{"compound": "WF6 adsorbed on bare amorphous HfO2", "system": "coverage 0.84 per nm², reacted: split into WF5 (on Hf and O) and F (on Hf), 1 W-F bond opened", "method": "RPBE-D3//r²SCAN+rVV10", "remark": "not checked against measurements; one small patch, and a learned potential made the glass; other products may be lower", "E_ads for reactive adsorption from the gas phase (negative if exothermic) [eV]": -2.04}